clean Mo(110), bis(acetylacetonato)dioxomolybdenum adsorbed on a full inhibitor layer of aniline (bound by aniline → C6H6N* + ½ H2; 2.6 per nm²), less one molecule per cell,, 1.54 nm² of surface per supercell / r2SCAN+rVV10 / nearest-neighbor distance from the molecule's O to surface Mo: 2.06 Å / shortest Mo–Mo distance between the molecule and the surface: 2.64 Å / Δz of the precursor's Mo from the undisturbed layer's top heavy atom, positive above it: -0.2 Å / net Bader charge of the adsorbed molecule: -2.41 e